compound, method, remark, result
Ti₃Ta/amorphous hafnium oxide interface, r2SCAN with HSE06 band edges, a learned potential made the glass; doubtful, p-type Schottky barrier 4.32 eV
Tc3Co on amorphous SiO2, r2SCAN with HSE06 band edges, a learned potential made the glass; doubtful, p-type Schottky barrier 4.92 eV
Ta₃Ca/amorphous alumina interface, r2SCAN with HSE06 band edges, a learned potential made the glass; doubtful, p-type Schottky barrier 5.11 eV
Sb₃Mo/amorphous silica interface, r2SCAN with HSE06 band edges, a learned potential made the glass; doubtful, p-type Schottky barrier 4.75 eV
Re₃Y/amorphous alumina interface, r2SCAN with HSE06 band edges, a learned potential made the glass; doubtful, p-type Schottky barrier 4.92 eV
IrMo/amorphous alumina interface, r2SCAN with HSE06 band edges, a learned potential made the glass; doubtful, p-type Schottky barrier 4.02 eV
Hf₃Pb/amorphous zirconia interface, r2SCAN with HSE06 band edges, a learned potential made the glass; doubtful, p-type Schottky barrier 4.18 eV
Fm-3m lead(111)/Fm-3m lead sulfide (100) contact, r2SCAN+rVV10 with HSE06 band edges, this method failed a lab check: a barrier's change between two metals on one substrate, p-type Schottky barrier 0.820 eV
4H-SiC covered by amorphous Nb₀.₆Al₀.₄O₂.₁, r2SCAN with hybrid band edges, a learned potential made the glass, valence-edge offset (barrier for holes from 4H-SiC into Nb₀.₆Al₀.₄O₂.₁) 2.54 eV
4H-SiC covered by amorphous La₂Sr₂O₅, r2SCAN with hybrid band edges, a learned potential made the glass, valence-edge offset (barrier for holes from 4H-SiC into La₂Sr₂O₅) 1.51 eV
4H-SiC covered by amorphous Y₀.₈P₀.₂O₁.₇, r2SCAN with hybrid band edges, a learned potential made the glass, valence-edge offset (barrier for holes from 4H-SiC into Y₀.₈P₀.₂O₁.₇) 2.27 eV
Mn₃Ti/amorphous zirconia interface, r2SCAN with HSE06 band edges, a learned potential made the glass; doubtful, p-type Schottky barrier 3.94 eV
Fm-3m TiN(100) on R-3m Bi2Se3(0001), r2SCAN+rVV10 with HSE06 band edges, this method failed a lab check: a barrier's change between two metals on one substrate, p-type Schottky barrier 1.39 eV
Ru₃Mo/amorphous alumina interface, r2SCAN with HSE06 band edges, a learned potential made the glass; doubtful, p-type Schottky barrier 3.92 eV
gallium nitride covered by amorphous Si₀.₈Y₀.₂O₁.₉, r2SCAN with hybrid band edges, a learned potential made the glass, valence-edge offset (barrier for holes from GaN into Si₀.₈Y₀.₂O₁.₉) 1.89 eV
BeRu/amorphous zirconia interface, r2SCAN with HSE06 band edges, a learned potential made the glass; doubtful, p-type Schottky barrier 3.74 eV
Pm-3m PrMg(100)/Fm-3m lead selenide (100) contact, r2SCAN+rVV10 with HSE06 band edges, this method failed a lab check: a barrier's change between two metals on one substrate; 4f levels left out, p-type Schottky barrier 0.474 eV
Ga3Cr on amorphous HfSiO4, r2SCAN with HSE06 band edges, a learned potential made the glass; doubtful, p-type Schottky barrier 4.59 eV
Cu₃Hf/amorphous alumina interface, r2SCAN with HSE06 band edges, a learned potential made the glass; doubtful, p-type Schottky barrier 4.33 eV
gallium nitride covered by amorphous Si₀.₈B₀.₂O₁.₆₃N₀.₁₈, r2SCAN with hybrid band edges, a learned potential made the glass, valence-edge offset (barrier for holes from GaN into Si₀.₈B₀.₂O₁.₆₃N₀.₁₈) 1.42 eV
platinum manganese/amorphous hafnium oxide interface, r2SCAN with HSE06 band edges, a learned potential made the glass; doubtful, p-type Schottky barrier 3.29 eV
Nb₃Mn/amorphous alumina interface, r2SCAN with HSE06 band edges, a learned potential made the glass; doubtful, p-type Schottky barrier 4.71 eV
W₃Cd/amorphous alumina interface, r2SCAN with HSE06 band edges, a learned potential made the glass; doubtful, p-type Schottky barrier 4.24 eV
WZr/amorphous silica interface, r2SCAN with HSE06 band edges, a learned potential made the glass; doubtful, p-type Schottky barrier 5.51 eV